Compound; Symmetry; Functional; Remark; Result
Sr3IrO6; P2_1/c, no. 14; r2SCAN; -; "dE_g/dP -6.2 meV/GPa; calculated V(dE_g/dV) 0.71 eV; calculated volume deformation potential of the minimum direct band gap 0.65 eV; logarithmic derivative of the magnetic moment with respect to volume 0.09; hydrostatic bulk modulus 115 GPa"
NH4ZrSnF7; Pmna, no. 53; r2SCAN; -; "dE_g/dP -93.5 meV/GPa; calculated V(dE_g/dV) 4.38 eV; calculated volume deformation potential of the minimum direct band gap 4.23 eV; hydrostatic bulk modulus 46.8 GPa"
RbTbSe2; R-3m, no. 166; r²SCAN+rVV10; 4f levels left out; "dE_g/dP -54.8 meV/GPa; calculated V(dE_g/dV) 2.29 eV; calculated volume deformation potential of the minimum direct band gap 2.29 eV; hydrostatic bulk modulus 41.7 GPa"
C12H12AgN3O5; P-1, no. 2; r²SCAN+rVV10; -; "dE_g/dP 1.0 meV/GPa; calculated V(dE_g/dV) -0.02 eV; calculated volume deformation potential of the minimum direct band gap -0.19 eV; hydrostatic bulk modulus 16.9 GPa"
CsYbBr3; Pm-3m, no. 221; r²SCAN+rVV10; -; "dE_g/dP 99.9 meV/GPa; calculated V(dE_g/dV) -2.55 eV; calculated volume deformation potential of the minimum direct band gap -2.55 eV; hydrostatic bulk modulus 25.5 GPa"
Na2CuSi4O10; P-1; r2SCAN; -; "dE_g/dP 8.6 meV/GPa; calculated V(dE_g/dV) -0.41 eV; calculated volume deformation potential of the minimum direct band gap -0.20 eV; logarithmic derivative of the magnetic moment with respect to volume 0.01; hydrostatic bulk modulus 47.5 GPa"
C9H14O3; P-1, no. 2; r²SCAN+rVV10; -; "dE_g/dP -32.7 meV/GPa; calculated V(dE_g/dV) 0.40 eV; calculated volume deformation potential of the minimum direct band gap 0.22 eV; hydrostatic bulk modulus 12.2 GPa"
In2CrF8; C2/m, no. 12; r²SCAN+U; -; "dE_g/dP -89.0 meV/GPa; calculated V(dE_g/dV) 6.62 eV; calculated volume deformation potential of the minimum direct band gap 6.12 eV; logarithmic derivative of the magnetic moment with respect to volume 0.01; hydrostatic bulk modulus 74.4 GPa"
Ba3AlS4Br; Pnma; r²SCAN+rVV10; -; "dE_g/dP 16.8 meV/GPa; calculated V(dE_g/dV) -0.75 eV; calculated volume deformation potential of the minimum direct band gap -0.96 eV; hydrostatic bulk modulus 44.8 GPa"
SrRhF6; Fm-3m, no. 225; r2SCAN; -; "dE_g/dP -7.9 meV/GPa; calculated V(dE_g/dV) 0.41 eV; calculated volume deformation potential of the minimum direct band gap 0.41 eV; logarithmic derivative of the magnetic moment with respect to volume 0.06; hydrostatic bulk modulus 51.6 GPa"
SrInAlS4; Cmcm, no. 63; r²SCAN+rVV10; -; "dE_g/dP 39.9 meV/GPa; calculated V(dE_g/dV) -2.14 eV; calculated volume deformation potential of the minimum direct band gap -2.14 eV; hydrostatic bulk modulus 53.8 GPa"
Er5Mo2O12; C2, no. 5; r²SCAN+U; "4f levels left out; 4f moments left out"; "dE_g/dP -17.6 meV/GPa; calculated V(dE_g/dV) 3.05 eV; calculated volume deformation potential of the minimum direct band gap 3.19 eV; logarithmic derivative of the magnetic moment with respect to volume 4.96; hydrostatic bulk modulus 173 GPa"
SrAl2Te4; P4/nbm, no. 125; r²SCAN+rVV10; -; "dE_g/dP -19.5 meV/GPa; calculated V(dE_g/dV) 0.55 eV; calculated volume deformation potential of the minimum direct band gap 1.39 eV; hydrostatic bulk modulus 28.2 GPa"
Sr2FeOsO6; Fm-3m, no. 225; r²SCAN+U; -; "dE_g/dP -3.3 meV/GPa; calculated V(dE_g/dV) 0.59 eV; calculated volume deformation potential of the minimum direct band gap -0.36 eV; logarithmic derivative of the magnetic moment with respect to volume 0.14; hydrostatic bulk modulus 178 GPa"
TiGeF6; Fm-3m, no. 225; r²SCAN+U; -; "dE_g/dP -143 meV/GPa; calculated V(dE_g/dV) 9.51 eV; calculated volume deformation potential of the minimum direct band gap 9.51 eV; hydrostatic bulk modulus 66.3 GPa"
Ti2Se9; P-1; r²SCAN+rVV10; -; "dE_g/dP -48.5 meV/GPa; calculated V(dE_g/dV) 0.76 eV; calculated volume deformation potential of the minimum direct band gap 0.59 eV; hydrostatic bulk modulus 15.7 GPa"